Crystal & Space group & System & Theory & Remark & Result \\
\hline
InAl5P3Sb3 & P3m1 & +0.8% biaxial strain in the (0001) plane & PBEsol & - & cell volume per atom 25.7 A^3/atom \\
Fe₃Pd₅ & P4/mmm & uniaxial [100] strain of -2.4% & MS0 & - & magnetization M 1.36 Bohr magnetons per atom \\
Ga₃In₃P₂Sb₄ & Cm & (001) in-plane biaxial strain of -1.5% & r2SCAN & - & E_strain 4.901 meV per atom; average in-plane normal stress (+ tensile, − compressive) -1.823 GPa \\
Ca₂Zn₄S₅Te & P3 & - & r2SCAN & - & E_form -1.26 eV/atom \\
Y3As2Bi & P-3m1 & - & HSE06 & - & mean density of states in a window of roughly ±0.4 eV centred on EF 0.122 states/eV per atom \\
WTi₂IrO₈ & Cmm2 & at a pressure of 15 GPa & r2SCAN & - & cell volume per atom 10.3 A^3/atom \\
HfCuF₆ & R3̄ & - & r2SCAN & - & E_form -3.22 eV/atom \\
RuRh₃Al₄ & P4/mmm & - & HSE06 & - & mean density of states in a window of roughly ±0.2 eV centred on EF 0.141 states/eV per atom; isotropic shear modulus μ (Hill approximation) 130.9 GPa; Young's modulus E in the Hill approximation 328.3 GPa; elastic tensor component C11 397.2 GPa; elastic tensor component C12 135.3 GPa; elastic tensor component C13 132.9 GPa \\
Hf₂ZrSnS₈ & C2/m & - & HSE06+D3(BJ) & - & theoretical band gap 1.07 eV \\
Cu2ZnO4 & I41/a & +1.2% biaxial strain in the (001) plane & r2SCAN & - & E_strain 2.268 meV per atom; average in-plane normal stress (+ tensile, − compressive) 3.100 GPa \\
SiHBr₃ & P6₃ & at a pressure of 2 GPa & HSE06+D3 & - & lattice parameter along the a axis 6.864 angstrom; lattice parameter c 6.349 angstrom; density ρ 3.446 g/cc; ⟨dNN⟩ 1.896 angstrom; shortest Si–neighbor distance in the first coordination shell 1.459 angstrom; maximum distance from Si to its first-shell neighbors 1.459 angstrom \\
MoCoSi & P4/nmm & - & PET-OMat-S (machine-learned potential) & - & Debye temperature ΘD from the average sound velocity 546.0 K \\
TaPtGe & Pnma & - & HSE06 & - & cell volume per atom 15.9 A^3/atom \\
Rb₂I₃BrF₂ & I4mm & - & HISS & - & average electron effective mass 0.42 m_e \\
MnN₂Se₂ & C2/m & ↑↑↓ & HSE12 & - & magnetization M 0.20 Bohr magnetons per atom \\
PbAs & P6₃/mmc & - & PET-OMat-S (machine-learned potential) & doubtful: it includes the strain energy of another functional's geometry & ΔE relative to C2/m 72.69 meV per atom \\
Zn5HgSe3Te3 & P3m1 & - & PBEsol & - & theoretical direct gap Eg,dir 0.247 eV \\
Ba₂TiSTe₂Se & Immm & - & r2SCAN & - & cell volume per atom 30.8 A^3/atom \\
Al₆N₂P₃As & P3m1 & - & r2SCAN & - & E_form -0.70 eV/atom \\
HgBeS₂ & R3m & - & PET-OMAD-S (machine-learned potential) & - & elastic tensor component C44 34.10 GPa; VRH Poisson's ratio 0.310; isotropic aggregate VP 4.296 km/s; polycrystalline transverse sound velocity 2.254 km/s; Debye temperature ΘD from the average sound velocity 280.6 K \\
KIn3I4 & Cmmm & - & r2SCAN & - & cell volume per atom 43.2 A^3/atom \\
AlAsO4 & C2221 & -3% biaxial strain in the (001) plane & HSEsol & - & theoretical direct gap Eg,dir 6.161 eV \\
TaSSe & - & 2D sheet & LDA & without LO-TO splitting & top zone-centre optical mode 365 cm⁻¹ \\
Cr3Rh4 & I4/mmm & - & r2SCAN & - & lattice parameter along the a axis 2.639 angstrom; lattice parameter c 25.76 angstrom; density ρ 10.51 g/cc; ⟨dNN⟩ 2.541 angstrom; shortest Rh–neighbor distance in the first coordination shell 2.537 angstrom; maximum distance from Rh to its first-shell neighbors 2.796 angstrom \\
U₄ReOsAl₆ & P3̄m1 & uniaxial [0001] strain of +4.5% & PBEsol & - & lattice parameter along the a axis 5.152 angstrom; lattice parameter c 9.386 angstrom; density ρ 11.47 g/cc; ⟨dNN⟩ 2.749 angstrom; shortest Os–neighbor distance in the first coordination shell 2.769 angstrom; maximum distance from Os to its first-shell neighbors 2.999 angstrom \\
CrSb₂Se₆ & R3 & - & rev-vdW-DF2 & - & E_form -0.16 eV/atom \\
ZrSi₃C₄ & Amm2 & - & PBEsol & - & isotropic shear modulus μ (Hill approximation) 83.22 GPa; Young's modulus E in the Hill approximation 217.4 GPa; VRH Poisson's ratio 0.306; isotropic aggregate VP 8.692 km/s; polycrystalline transverse sound velocity 4.593 km/s \\
CH3F & P21/c & at 2 GPa & r²SCAN+D3(BJ) & doubtful: the cells may differ in a second way, such as a distortion that only some of them made, so their differences needn't come from the stated change & cell volume per atom 7.4 A^3/atom \\
NiFe & P4₂/mmc & optimization started from an orthorhombic Pmmm cell & r²SCAN+rVV10 & doubtful: it includes the strain energy of another functional's geometry & E_form -0.09 eV/atom \\
L12 TiPd3 & Pm-3m & -3.6% uniaxial strain along [111], other dimensions held & EAM (force field) & - & E_strain 15.44 meV per atom; axial stress under uniaxial loading (tensile positive) -9.310 GPa \\
CaLa₂PbO₆ & R3̄ & - & B3PW91 & - & theoretical band gap 4.48 eV \\
Cd₃PbS₂Te₂ & R3m & - & WC & - & hole effective mass (harmonic mean over directions) 0.282 m_e \\